SnSi5 [P3m1] by DFT-LDA (remark: doubtful: it includes the strain energy of another functional's geometry) => formation energy 0.10 eV per atom
monoclinic ordered CdSe0.5S0.5 [Cm] by r2SCAN+rVV10+SOC (remark: doubtful: it includes the strain energy of another functional's geometry) => formation energy -0.78 eV per atom
cubic ordered CoAl0.75Ga0.25 [Im-3m] by r2SCAN meta-GGA => formation energy -0.45 eV per atom
trigonal ScGa3Al2N6 [P3m1] by PW91 (remark: doubtful: it includes the strain energy of another functional's geometry) => formation energy -0.92 eV per atom
orthorhombic Ag5AuInSn [I212121] by DFT-LDA => formation energy -0.05 eV per atom
tetragonal RuNiGe2 [P4/mmm] by PET-OMat-S (machine-learned potential) => formation energy -0.11 eV per atom
rhombohedral PdCuSn2 [R3] by PET-MAD-S 1.6 (machine-learned potential) => formation energy -0.23 eV per atom
monoclinic ordered ZnSe0.5S0.5 [P2] by DFT (PBEsol) => formation energy -0.59 eV per atom
Bi2Sb2SeSTe4 [Cm], sheet, 1 layer by MACE-MPA-0+D3(BJ) (machine-learned potential) => formation energy -0.16 eV per atom
BN [F-43m] by MACE-MPA-0 (machine-learned potential) => formation energy -1.27 eV per atom; vs experiment: formation enthalpy -266.8 kJ/mol (cubic (c-BN), 298 K, fluorine combustion calorimetry)
Zn5S2SeTe2 [Imm2] by PET-OMat-S+D3(BJ) (machine-learned potential) => formation energy -0.60 eV per atom
monoclinic VW2Si3Ge3 [Cm] by MACE-MPA-0 (machine-learned potential) => formation energy -0.20 eV per atom
wurtzite ZnSe [P63mc] by DFT (PBE) => formation energy -0.71 eV per atom; vs experiment: ZnSe (F-43m): formation enthalpy -163 kJ/mol
monoclinic MoAg [P21/m] by r2SCAN+SOC (remark: doubtful: it includes the strain energy of another functional's geometry) => formation energy 0.44 eV per atom
V5B2Si T2 phase by DFT-LDA (remark: doubtful: it includes the strain energy of another functional's geometry) => formation energy -0.72 eV per atom
In3GaSb4 [Amm2] by WC (remark: doubtful: it includes the strain energy of another functional's geometry) => formation energy -0.07 eV per atom
hexagonal WSeTe [P63mc], 2D sheet, 1-layer slab by r2SCAN meta-GGA (remark: doubtful: it includes the strain energy of another functional's geometry) => formation energy -0.30 eV per atom
ε-Au3In by DFT (PBEsol) => formation energy -0.14 eV per atom
monoclinic Sc2InAlN4 [C2/m] by DFT (PBEsol) (remark: doubtful: it includes the strain energy of another functional's geometry) => formation energy -1.45 eV per atom
hexagonal Na6SbBi [P-6m2] by vdW-DF-cx (remark: doubtful: it includes the strain energy of another functional's geometry) => formation energy -0.40 eV per atom
orthorhombic InGa3P2Sb2 [Fmm2] by PET-MAD-S 1.6 (machine-learned potential) => formation energy -0.28 eV per atom
tetragonal CuBiOTe [P4/nmm] by r2SCAN meta-GGA (remark: doubtful: it includes the strain energy of another functional's geometry) => formation energy -0.60 eV per atom
NbFeSb [F-43m] by r2SCAN+rVV10 => formation energy -0.27 eV per atom
CsSn2Cl5 [I4/mcm] by DFT (PBE) => formation energy -1.34 eV per atom